Crystal; Symmetry; System; Functional; Remark; Result
Si2W; I4/mmm; C11b-type, under equal biaxial tensile strains in (110), zero stress normal to the plane; DFT (r2SCAN); past the first instability in r2SCAN; "interatomic distance of the Si-Si neighbours stretched most by the load at 10% biaxial strain 2.934 Å; interatomic distance of the Si-Si neighbours stretched most by the load at 12% biaxial strain 2.999 Å; interatomic distance of the Si-Si neighbours stretched most by the load at 14% biaxial strain 3.069 Å; interatomic distance of the Si-Si neighbours stretched most by the load at 16% biaxial strain 3.139 Å; interatomic distance of the Si-Si neighbours stretched most by the load at 18% biaxial strain 3.216 Å"
Si2Ti; Fddd; structure type C54, axis convention c > a > b, tensile axis [011], other σ_ij = 0; DFT (r2SCAN); past the first instability in r2SCAN; "spacing of the Si-Si neighbours stretched most by the load at 12.5% strain in tension 2.786 Å; spacing of the Si-Si neighbours stretched most by the load at 15% strain in tension 2.846 Å; spacing of the Si-Si neighbours stretched most by the load at 17.5% strain in tension 2.909 Å; spacing of the Si-Si neighbours stretched most by the load at 20% strain in tension 2.972 Å"
CoSi2; Fm-3m; fluorite structure, uniaxial compression along [100], other stress components relaxed; DFT (r2SCAN); past the first instability in r2SCAN; "Si–Si bond length (most elongated bond, 14% compressive strain) 2.801 Å; Si–Si bond length (most elongated bond, 16% compressive strain) 2.823 Å; Si–Si bond length (most elongated bond, 18% compressive strain) 2.846 Å; Si–Si bond length (most elongated bond, 20% compressive strain) 2.868 Å; Si–Si bond length (most elongated bond, 22% compressive strain) 2.893 Å; Si–Si bond length (most elongated bond, 24% compressive strain) 2.922 Å"
Si; Fd-3m; stretched equally in all directions within (100), thickness unconstrained; DFT (r2SCAN); -; "interatomic distance of the Si-Si neighbours stretched most by the load at 0% biaxial strain 2.356 Å; interatomic distance of the Si-Si neighbours stretched most by the load at 0.8% biaxial strain 2.364 Å; interatomic distance of the Si-Si neighbours stretched most by the load at 2% biaxial strain 2.376 Å; interatomic distance of the Si-Si neighbours stretched most by the load at 4% biaxial strain 2.396 Å; interatomic distance of the Si-Si neighbours stretched most by the load at 6% biaxial strain 2.418 Å; interatomic distance of the Si-Si neighbours stretched most by the load at 8% biaxial strain 2.438 Å"